Computed values

When the Ag–AlSb (110) interface is calculated with r²SCAN with HSE06 band edges (remark: this method failed a lab check: a barrier's change between two contacts on one III–V crystal; this method failed a lab check: a barrier's change between two nitrides or other such compounds on Si or Ge), the n-type SBH is 0.96 eV and the p-type SBH is 0.61 eV.
We ran r²SCAN+rVV10 with HSE06 band edges on Cr2AlC (0001) (P63/mmc)/SrV2O6 (100) (Pnma) (remark: this method failed a lab check: a barrier's change between two metals on one substrate) and found that its n-type SBH is 0.50 eV and its p-type SBH is 3.71 eV.
We ran r²SCAN with HSE06 band edges on the ReO3–GaAs (001) interface (remark: this method failed its lab check) and found that its n-type SBH is 0.76 eV and its p-type SBH is 0.46 eV.
We ran r²SCAN+rVV10 with HSE06 band edges on the W (110)/PdS2 monolayer junction (remark: the sheet didn't stay whole; this method failed a lab check: a barrier's change between two contacts, against spectra) and found that its n-type SBH is 1.006 eV and its p-type SBH is 1.231 eV.
We ran r²SCAN with HSE06 band edges on the YPt3–InGaAs2 (001) interface (remark: this method failed its lab check) and found that its n-type SBH is -0.07 eV and its p-type SBH is 0.58 eV.
We ran r²SCAN+rVV10 with HSE06 band edges on YIr2 (110) (Fd-3m)/YNiBi (110) (F-43m) (remark: this method failed a lab check: a barrier's change between two metals on one substrate) and found that its n-type SBH is 0.29 eV and its p-type SBH is -0.08 eV.
We ran r²SCAN with HSE06 band edges on the LaTe–Ga2AsP (001) interface (remark: this method failed its lab check) and found that its n-type SBH is 0.90 eV and its p-type SBH is 0.91 eV.
When LaCd (110) (Pm-3m)/LaAlO3 (110) (Pm-3m) is calculated with r²SCAN+rVV10 with HSE06 band edges (remark: this method failed a lab check: a barrier's change between two metals on one substrate), the n-type SBH is 0.40 eV and the p-type SBH is 4.47 eV.
We ran r²SCAN with HSE06 band edges on ScIn3 on 4H-SiC(000-1) (remark: this method failed its lab check) and found that its n-type SBH is 1.18 eV and its p-type SBH is 1.96 eV.
When TaPd2 on ZnO(10-10) is calculated with r²SCAN with HSE06 band edges (remark: this method failed its lab check), the n-type SBH is -0.08 eV and the p-type SBH is 2.58 eV.
When the La–β-Ga2O3 (100) interface is calculated with r²SCAN with HSE06 band edges (remark: this method failed its lab check), the n-type SBH is 0.30 eV and the p-type SBH is 3.89 eV.
When Pm-3m TiRe(110) on Fm-3m MgS(100) is calculated with r²SCAN+rVV10 with HSE06 band edges (remark: this method failed a lab check: a barrier's change between two metals on one substrate), the n-type SBH is 0.43 eV and the p-type SBH is 3.40 eV.
We ran r²SCAN+rVV10 with HSE06 band edges on NbAs (101) (I41md)/AgGaS2 (110) (I-42d) (remark: this method failed a lab check: a barrier's change between two metals on one substrate) and found that its n-type SBH is 1.14 eV and its p-type SBH is 1.13 eV.
We ran r²SCAN+rVV10 with HSE06 band edges on I4/mmm La2BiO2(101) on C2/c Nb2O5(001) (remark: this method failed a lab check: a barrier's change between two metals on one substrate) and found that its n-type SBH is 0.27 eV and its p-type SBH is 3.84 eV.
We ran r²SCAN+rVV10 with HSE06 band edges on Ru5Si3 (110) (Pbam)/V2MoO8 (010) (Cmm2) (remark: this method failed a lab check: a barrier's change between two metals on one substrate) and found that its n-type SBH is -0.08 eV and its p-type SBH is 2.03 eV.
We ran r²SCAN+rVV10 with HSE06 band edges on TiAl(101) on La2SiO5(−101) (X1 oxyorthosilicate structure) and found that its n-type SBH is 1.90 eV.
When the a-Sc2Si2O7/Ge interface is calculated with r²SCAN with hybrid band edges (remark: a learned potential made the glass; this method failed its lab check), the conduction band offset of the insulator with respect to the semiconductor is 3.329 eV and the valence band offset of the semiconductor with respect to the insulator is 3.513 eV.
We ran r²SCAN+rVV10 with HSE06 band edges on Ta(110) on LaOBr(001) (matlockite structure) and found that its n-type SBH is 1.24 eV.
When the NbNi3–AlN (0001) interface is calculated with r²SCAN with HSE06 band edges (remark: this method failed its lab check), the n-type SBH is 2.88 eV and the p-type SBH is 2.73 eV.
When P63/mmc Zr(0001) on P63/mmc BN(0001) is calculated with r²SCAN+rVV10 with HSE06 band edges (remark: this method failed a lab check: a barrier's change between two metals on one substrate), the n-type SBH is 1.96 eV and the p-type SBH is 3.56 eV.
We ran r²SCAN with HSE06 band edges on the MoN–GaSb (110) interface (remark: this method failed a lab check: a barrier's change between two contacts on one III–V crystal; this method failed a lab check: a barrier's change between two nitrides or other such compounds on Si or Ge) and found that its n-type SBH is 0.34 eV and its p-type SBH is 0.20 eV.
We ran r²SCAN with hybrid band edges on the a-Nb0.9Sc0.1O2.4/4H-SiC interface (remark: a learned potential made the glass; this method failed a lab check: barrier for electrons) and found that its conduction band offset of the insulator with respect to the semiconductor is -0.114 eV.
We ran r²SCAN+rVV10 with HSE06 band edges on P63/mmc Cr2AlC(0001) on I4/m Ga2Te5(121) (remark: this method failed a lab check: a barrier's change between two metals on one substrate) and found that its n-type SBH is 0.75 eV and its p-type SBH is 0.75 eV.
We ran r²SCAN+rVV10 with HSE06 band edges on monolayer MoS2 on Sn(101) (remark: this method failed a lab check: a barrier's change between two contacts, against spectra) and found that its n-type SBH is 0.343 eV and its p-type SBH is 1.735 eV.